First-principles data

- copper rhodium selenide (CuRh<sub>2</sub>Se<sub>4</sub>) (Fd-3m, no. 227), arsenic on the selenium site (As<sub>Se</sub>), doped with 3.12% arsenic: DFT (PBE) D(E) averaged from about 0.4 eV below to about 0.4 eV above E<sub>F</sub> 0.381 states/eV per atom
- tungsten ruthenium silicide (WRuSi) (P31m, no. 157), neutral tungsten vacancy (V<sub>W</sub>), 27-atom simulation cell: SCAN (remark: doubtful: the average over energy may be far from the value at the Fermi level itself, and can even change the other way) D(E) averaged from about 0.4 eV below to about 0.4 eV above E<sub>F</sub> 0.741 states/eV per atom
- Mg4CoO5 (R-3m), N substituting for O (site 1 of 3), 20% N: DFT (PBEsol) (remark: doubtful: the average over energy may be far from the value at the Fermi level itself, and can even change the other way) D(E) averaged from about 0.4 eV below to about 0.4 eV above E<sub>F</sub> 0.022 states/eV per atom
- barium iron niobate (P4/mmm, no. 123), neutral barium vacancy (V<sub>Ba</sub>), 30-atom simulation cell: DFT (PBEsol) (remark: not the ground state) D(E) averaged from about 0.4 eV below to about 0.4 eV above E<sub>F</sub> 0.161 states/eV per atom, degree of spin polarisation around E<sub>F</sub> -8.67 %, total magnetization of the cell 12.27 μ_B, largest local spin magnetic moment μ<sub>spin</sub> 3.019 μ_B
- niobium nickel tin silicide (Nb<sub>8</sub>Ni<sub>2</sub>SnSi) (P422, no. 89): PW91 D(E) averaged from about 0.4 eV below to about 0.4 eV above E<sub>F</sub> 0.866 states/eV per atom
- indium gallium scandium antimonide (InGaScSb<sub>3</sub>) (I4mm, no. 107): r2SCAN+rVV10 D(E) averaged from about 0.4 eV below to about 0.4 eV above E<sub>F</sub> 0.424 states/eV per atom
- ordered WSe<sub>0.5</sub>Te<sub>1.5</sub> (Pm, no. 6), niobium on the tungsten site (Nb<sub>W</sub>) (site 2 of 4), doped with 25% niobium: rev-vdW-DF2 D(E) averaged from about 0.4 eV below to about 0.4 eV above E<sub>F</sub> 0.365 states/eV per atom
- titanium indium nitride (Ti<sub>2</sub>InN) (P6<sub>3</sub>/mmc, no. 194), zinc on the indium site (Zn<sub>In</sub>), 1 out of 8: WC D(E) averaged from about 0.4 eV below to about 0.4 eV above E<sub>F</sub> 0.488 states/eV per atom
- Rh<sub>2</sub>CoNiAl<sub>4</sub> intermetallic (P4/mmm, no. 123), neutral aluminum vacancy (V<sub>Al</sub>), 32-atom simulation cell: DFT (r2SCAN) D(E) averaged from about 0.4 eV below to about 0.4 eV above E<sub>F</sub> 0.348 states/eV per atom, degree of spin polarisation around E<sub>F</sub> 17.26 %, largest local spin magnetic moment μ<sub>spin</sub> 0.642 μ_B
- L12 MnNi3 (Pm-3m): DFT (PBE) D(E) averaged from about 0.4 eV below to about 0.4 eV above E<sub>F</sub> 1.021 states/eV per atom, degree of spin polarisation around E<sub>F</sub> -0.77 %, largest local spin magnetic moment μ<sub>spin</sub> 3.193 μ_B [expt.: ordered moment 3.18 μB (for Mn, ordered alloy, average Mn moment)]
- NbMo<sub>3</sub>S<sub>3</sub>Se<sub>2</sub>Te<sub>3</sub> (Pm, no. 6): rev-vdW-DF2 (remark: doubtful) D(E) averaged from about 0.4 eV below to about 0.4 eV above E<sub>F</sub> 0.312 states/eV per atom
- HgIn intermetallic (R-3m, no. 166), biaxially strained by +2.4% in the (0001) plane: r2SCAN+D3(BJ) D(E) averaged from about 0.4 eV below to about 0.4 eV above E<sub>F</sub> 0.410 states/eV per atom
- 1T-titanium diselenide: r2SCAN+rVV10 D(E) averaged from about 0.4 eV below to about 0.4 eV above E<sub>F</sub> 0.256 states/eV per atom
- ruthenium zinc silicide (Ru<sub>2</sub>ZnSi) (P4/mmm, no. 123), iron on the ruthenium site (Fe<sub>Ru</sub>), doped with 25% iron: DFT (PBE) D(E) averaged from about 0.4 eV below to about 0.4 eV above E<sub>F</sub> 0.744 states/eV per atom, degree of spin polarisation around E<sub>F</sub> -43.87 %, total magnetization of the cell 1.95 μ_B, largest local spin magnetic moment μ<sub>spin</sub> 1.550 μ_B
- zirconium tantalum carbide (ZrTa<sub>2</sub>C<sub>3</sub>) (C2/m, no. 12), scandium on the zirconium site (Sc<sub>Zr</sub>), doped with 25% scandium: MS2 D(E) averaged from about 0.4 eV below to about 0.4 eV above E<sub>F</sub> 0.261 states/eV per atom
- Na2NBr (P-6m2): revTPSS D(E) averaged from about 0.4 eV below to about 0.4 eV above E<sub>F</sub> 0.322 states/eV per atom